Simulation summary

compound & symmetry & system & functional & remark & calculated electronic band gap [eV] \\
\hline
orthorhombic FeF$_{4}$ & Cmmm & under uniaxial strain of +1.5% in the [100] direction & PBEsol+DMFT & not the ground state & 1.51 \\
GaAlBP3 & P3m1 & +1.5% biaxial strain in the (0001) plane, other dimensions held & HSE06 & - & 1.79 \\
cubic Ti$_{3}$SnO$_{8}$ & P$\bar{4}$3m & - & revTPSS & - & 2.33 \\
SrSn3S4 & R-3m & - & HSE06 & - & 0.60 \\
monoclinic Ca$_{2}$CN$_{2}$BrI & Cm & - & DD-r²SCANH & - & 6.19 \\
orthorhombic CaO$_{3}$ & Aea2 & +0.5% isotropic strain within the (001) plane & r2SCAN & - & 2.99 \\
tetragonal Be$_{2}$Zn$_{2}$STe$_{3}$ & P$\bar{4}$m2 & - & HSE06 & - & 2.21 \\
orthorhombic Cs$_{2}$VI$_{3}$F & Immm & - & r2SCAN & - & 1.07 \\
monoclinic ScBi$_{3}$Se$_{2}$Te$_{4}$ & Pm & - & LDA & - & 0.66 \\
γ-Ge$_{3}$N$_{4}$ & Fd$\bar{3}$m & - & B1WC & - & 3.35 \\
SnPbS4 & P3m1 & 1 + 1 superlattice & HSE06+D3(BJ) & - & 1.25 \\
monoclinic Cd$_{2}$SrWO$_{6}$ & C2/m & - & r²SCAN+D3(BJ) & - & 2.40 \\